Computed values

## BeS2SeTeZn3 (Amm2, No. 38)
EV93 results
average ε∞: 6.119
zero-frequency electronic refractive index (directional average): 2.474

## La2NaOS5Ta (P1, No. 1)
r2SCAN results
average ε∞: 6.614
zero-frequency electronic refractive index (directional average): 2.572

## ordered AgAlS0.5Se1.5 (C2, No. 5)
PBEsol results
remark: doubtful
average ε∞: 7.073
zero-frequency electronic refractive index (directional average): 2.659

## Hf2O7Ra2Sr (I4/mmm, No. 139)
HLE16 results
average ε∞: 3.866
zero-frequency electronic refractive index (directional average): 1.966
birefringence Δn (ne − no): -0.009

## Be3Cd2Se7Zn2 (R3m, No. 160)
PBEsol results
remark: doubtful
average ε∞: 7.009
lattice thermal conductivity (κxx + κyy + κzz)/3 at room temperature: 6.956 W m-1 K-1
κph(300 K) perpendicular to the c axis: 8.177 W m-1 K-1
c-axis lattice thermal conductivity at room temperature: 4.516 W m-1 K-1
directionally averaged lattice thermal conductivity at room temperature without isotope scattering: 7.338 W m-1 K-1
zero-frequency electronic refractive index (directional average): 2.647

## ordered AlP0.4Sb0.2As0.4 (C2, No. 5)
r2SCAN results
average ε∞: 8.411
zero-frequency electronic refractive index (directional average): 2.900

## ordered HfSn0.5Ge0.5O4 (I-4m2, No. 119)
r2SCAN+D3(BJ)-ATM results
average ε∞: 4.183
zero-frequency electronic refractive index (directional average): 2.045
birefringence Δn (ne − no): 0.140

## Fr3HBrCl (C2/m)
PBEsol results
average ε∞: 2.929
zero-frequency electronic refractive index (directional average): 1.712

## ordered CuIn0.5Ga0.5Se2 (I-4, No. 82)
PBEsol results
average ε∞: 8.098
zero-frequency electronic refractive index (directional average): 2.846

## I6NaRb2Tl (R-3, No. 148)
PBEsol results
remark: doubtful
average ε∞: 5.668
zero-frequency electronic refractive index (directional average): 2.381

## La2C2N4ClF (Pm)
PBEsol results
average ε∞: 4.548
zero-frequency electronic refractive index (directional average): 2.133

## Li2MgCdAs2 (P-4m2)
PBEsol results
remark: doubtful
average ε∞: 10.60
zero-frequency electronic refractive index (directional average): 3.256

## caesium telluride (Pnma, No. 62)
r2SCAN results
average ε∞: 3.792
zero-frequency electronic refractive index (directional average): 1.947

## ordered CaInI2.5Cl0.5 (Amm2, No. 38)
r2SCAN results
average ε∞: 4.429
zero-frequency electronic refractive index (directional average): 2.104

## Po2Rb3Se2Ta (Fmm2, No. 42)
PBEsol results
average ε∞: 4.865
zero-frequency electronic refractive index (directional average): 2.206

## ordered Mg0.25Cd0.5Zn0.25Se (Pm, No. 6), at 2 GPa
r2SCAN+D3(BJ) results
average ε∞: 5.705
zero-frequency electronic refractive index (directional average): 2.389

## KTl2TaSe4 (I-42m)
PBEsol results
average ε∞: 6.928
zero-frequency electronic refractive index (directional average): 2.632
birefringence Δn (ne − no): -0.365

## Rh2O3(II)-type indium(III) oxide, +0.75% uniaxial strain along [010]
PBEsol results
remark: doubtful
average ε∞: 5.455
zero-frequency electronic refractive index (directional average): 2.336
experiment: unstrained In2O3 (bixbyite, Ia-3): electronic permittivity 4.6; unstrained In2O3 (cubic, Tl2O3 type, Ia-3): refractive index 2.08 (at 589.3 nm)

## Zn5S3Se2 (C2)
PBEsol results
average ε∞: 6.611
zero-frequency electronic refractive index (directional average): 2.571

## ordered Cs1.5Rb0.5CuP (Pm, No. 6), -2.4% biaxial strain in the (100) plane
PBEsol results
remark: doubtful
average ε∞: 7.322
zero-frequency electronic refractive index (directional average): 2.706

## ordered Mg0.4Hg0.4Zn0.2S (Cm, No. 8)
r2SCAN results
average ε∞: 5.606
zero-frequency electronic refractive index (directional average): 2.368

## Ba2CaO8V2 (R-3m, No. 166)
AK13 results
average ε∞: 3.499
zero-frequency electronic refractive index (directional average): 1.871
birefringence Δn (ne − no): 0.040

## GeMg4O8Zn2 (I4/mmm, No. 139)
PBEsol results
average ε∞: 3.738
zero-frequency electronic refractive index (directional average): 1.933
birefringence Δn (ne − no): 0.005

## Ge2MgO5 (Cmcm, No. 63)
PBEsol results
average ε∞: 3.870
zero-frequency electronic refractive index (directional average): 1.967